* tetragonal Hf₂NiRuSb₂(101) (space group I4̄2d, #122), without spin polarization: DFT (r2SCAN) (remark: may be polar) surface energy γ 1.94 J/m²
* rhombohedral Ag₃Sn₅P₆ (space group R3m, #160): DFT (r2SCAN) volume 21.1 Å³ per atom
* rhombohedral Pb₃O₂(OH)₂ (space group R3c, #161): DFT (r2SCAN) splitting between the top two valence bands at the VBM 0.18 eV
* YBe3N3 (space group Pm-3n): DFT (r2SCAN) magnetic moment 0.00 μB per atom
* Pt2CuSn4 (space group R-3m): DFT (r2SCAN) magnetic moment 0.00 μB per atom
* NiNb3F18 (space group P-3c1): r2SCAN+rVV10 theoretical density 4.03 g/cm3, energy above the lowest-energy combination of other phases 16 meV per atom, cohesive energy E_c 4.97 eV per atom
* monoclinic Ta₃AuSnC₂ (space group P2/m, #10): DFT (PBEsol) theoretical density 14.34 g/cm3, energy above the lowest-energy combination of other phases 72 meV per atom, electronic density of states at the Fermi level N(E_F) 0.47 per eV per atom
* orthorhombic Nb₂CoAl₃ (space group Pmna, #53): DFT (r2SCAN) volume 14.8 Å³ per atom
* triclinic Cu₃O₂(O₂) (space group P1̄, #2): r2SCAN+U+rVV10 theoretical density 5.70 g/cm3
* Ti3Ta2Re4Pd (space group P4/mmm): DFT (r2SCAN) volume 15.6 Å³ per atom
* HfTeO5 (space group P-1): an optimally tuned hybrid (PBE-based, with a spin-orbit correction) min. direct gap minus E_g (optimally tuned hybrid DFT) 0.08 eV
* cubic Li₅IrPd₄In₆(331) (space group F4̄3m, #216): DFT (r2SCAN) adsorption energy of intact CH₄ (r²SCAN) -0.22 eV